Calculated properties

scalar-relativistic r2SCAN gives an isolated neutral Si–Mn atom pair (lowest electronic state found, interaction energy divided by the bare nuclear Coulomb repulsion) (remark: not checked against measurements) a screening function at an interatomic distance of 1.6 Å of 0.000767, a screening function at an interatomic distance of 1.8 Å of -0.000234 and a screening function at an interatomic distance of 2 Å of -0.000785.
HSE06 ΔSCF on r2SCAN+rVV10 geometries gives a C atom (in a molecule with no bond to the surface; bonded to H and 2 N; C-N 1.32 to 1.36 Å) of intact adsorbed 1,2,4-triazole on SiO2 (amorphous, 4.1 surface OH per nm²) (adsorbed at a surface density of 0.69 × 10¹⁴ per cm²) (remark: its lab check passed, but had no case like this; one small patch, and a learned potential made the glass; the surface is metastable, as it has a lower form) an E_B(C 1s) (adsorbate-free surface E_vac = 0, calibrated to one experimental line) of 292.43 eV.